Computed values

[DFT (r2SCAN)] Sc₄SiSe₃ in I4/mmm, no. 139, [100] axis strained by +2%, remaining dimensions unchanged: average nearest-neighbor distance = 2.684 Å, minimum first-shell coordination distance d_min of Si = 2.615 Å, longest Si–X distance (X = first-shell neighbor) = 2.779 Å